Calculated properties

PET-OMAD-S (machine-learned potential) predicts that Zr2InC (R3m) (remark: without LO-TO splitting) has a top optical phonon of 579 cm⁻¹.

DFT-PBEsol predicts that BaAg₂Si₂ (I4/mmm, no. 139) (remark: without LO-TO splitting) has a top optical phonon of 348 cm⁻¹.

PET-OMat-S (machine-learned potential) predicts that Cu₃MoAs₂ (P4̄m2, no. 115) (remark: without LO-TO splitting) has a top optical phonon of 243 cm⁻¹.

DFT-PBEsol gives Al4PAs3 (R3m) (+1% biaxial strain in the (0001) plane) (remark: without LO-TO splitting) a top optical phonon of 428 cm⁻¹.

MACE-MPA-0 (machine-learned potential) gives Cd₃ZnTe₄ (R3m, no. 160) (remark: without LO-TO splitting) a top optical phonon of 168 cm⁻¹.

PET-MAD-S 1.6 (machine-learned potential) predicts that Fr2ZnTe2 (Ibam) (remark: without LO-TO splitting) has a top optical phonon of 181 cm⁻¹.

DFT-PBEsol gives PbAg₂S₂ (P3̄m1, no. 164) (remark: without LO-TO splitting) a top optical phonon of 249 cm⁻¹.

DFT-r2SCAN predicts that Cs2RbAsF6 (Fm-3m) (-0.8% uniaxial strain along [110]) (remark: without LO-TO splitting) has a top optical phonon of 480 cm⁻¹.

SevenNet-l3i5 (machine-learned potential) gives Cu2PS4 (I-42m) (-1.2% biaxial strain in the (001) plane) (remark: without LO-TO splitting) a top optical phonon of 471 cm⁻¹.

DFT-r2SCAN gives Ca₄AsP₁₁ (P1, no. 1) ((100) biaxial strain, ε = -1%) (remark: without LO-TO splitting) a top optical phonon of 476 cm⁻¹.

vdW-DF-cx gives NaCu2PSe4 (I-42m) (remark: without LO-TO splitting) a top optical phonon of 373 cm⁻¹.

PET-OMat-S (machine-learned potential) gives MgPb5SSe5 (P2/m) (+4.5% biaxial strain in the (001) plane, other dimensions held) (remark: without LO-TO splitting) a top optical phonon of 198 cm⁻¹.

PET-OMAD-S (machine-learned potential) gives ScZrZn₂ (Amm2, no. 38) (remark: without LO-TO splitting) a top optical phonon of 230 cm⁻¹.

DFT-r2SCAN gives Mg₄PdSn (I422, no. 97) (remark: without LO-TO splitting) a top optical phonon of 258 cm⁻¹.

DFT (LDA) predicts that LiSrP (P6̄m2, no. 187) (remark: without LO-TO splitting) has a top optical phonon of 449 cm⁻¹.

DFT-r2SCAN predicts that Cs2Pd2PtSe4 (Fmmm) (-1.5% biaxial strain in the (010) plane) (remark: without LO-TO splitting) has a top optical phonon of 243 cm⁻¹.

DFT-PBEsol predicts that Zr₂HfIn₃ (P4/mmm, no. 123) (remark: without LO-TO splitting) has a top optical phonon of 192 cm⁻¹.

EAM (force field) gives Cu3Co (R-3m) (remark: without LO-TO splitting) a top optical phonon of 265 cm⁻¹.

DFT-HSE06 gives In₂GaAlP₄ (Pm, no. 6) (-1% uniaxial deformation along [010]) (remark: without LO-TO splitting) a top optical phonon of 425 cm⁻¹.

SevenNet-l3i5 (machine-learned potential) predicts that Er₂AsO₂ (I4/mmm, no. 139) (remark: without LO-TO splitting) has a top optical phonon of 571 cm⁻¹.

MACE-MPA-0 (machine-learned potential) predicts that BeHg₄S₄Se (R3m, no. 160) (remark: without LO-TO splitting) has a top optical phonon of 542 cm⁻¹.

DFT-PBEsol gives Cs2KAuF6 (Fm-3m) (on the lattice of Cs2KCuF6) (remark: doubtful: the cells may be in different spin or electronic states, so their differences needn't come from the stated change; without LO-TO splitting) a top optical phonon of 520 cm⁻¹.

PET-OMat-S+D3(BJ) (machine-learned potential) predicts that chalcopyrite copper gallium telluride (I4̄2d, no. 122) (remark: without LO-TO splitting) has a top optical phonon of 209 cm⁻¹.

PET-OMAD-S (machine-learned potential) gives ZrGaGe₂ (I4/mmm, no. 139) (remark: without LO-TO splitting) a top optical phonon of 228 cm⁻¹.

DFT-r2SCAN predicts that In₃AlP₃Sb (Pmm2, no. 25) ((100) biaxial strain, ε = +1%) (remark: without LO-TO splitting) has a top optical phonon of 377 cm⁻¹.

DFT (LDA) gives rhombohedral LaAlO3 (R-3c) (remark: without LO-TO splitting) a top optical phonon of 779 cm⁻¹.

PET-OMat-S (machine-learned potential) gives NiCo₂Ge₂ (P3m1, no. 156) (remark: without LO-TO splitting) a top optical phonon of 337 cm⁻¹.

DFT-HSE06 predicts that Y₂Ni₂Te (P6̄m2, no. 187) (+2% biaxial strain parallel to (0001), zero out-of-plane strain) (remark: without LO-TO splitting) has a top optical phonon of 205 cm⁻¹.

DFT-PBEsol predicts that BeZn₃Se₄ (Pm, no. 6) (+2.4% biaxial strain parallel to (010), zero out-of-plane strain) (remark: without LO-TO splitting) has a top optical phonon of 442 cm⁻¹.

DFT-r2SCAN gives Ag₂Au₃Zn (P4/mmm, no. 123) (remark: without LO-TO splitting) a top optical phonon of 171 cm⁻¹.

DFT-r2SCAN gives TiSi2-type RuAl₂ ((100) biaxial strain, ε = -0.5%) (remark: without LO-TO splitting) a top optical phonon of 481 cm⁻¹.

DFT-r2SCAN predicts that Mn₃BiI₃ (Pm, no. 6) (remark: not the ground state; doubtful: it relaxed to a cell whose proportions differ from the given one's by over 8%; without LO-TO splitting) has a top optical phonon of 203 cm⁻¹.